Task: estimate the r²SCAN+rVV10 result for a surface Co atom (bonded to 7 Si, and to C of the adsorbate; 0.7 Å below the adsorbate-free surface's top heavy atom) beside intact adsorbed CO2 on CoSi$_{2}$(111) without adsorbates, its outer trilayer consisting of one Co plane between two Si planes (coverage 0.91 per nm²).
Answer: shortest bond length Co-Si 2.28 Å, longest bond length Co-Si 2.34 Å and bond length Co-C (to the adsorbate) 1.85 Å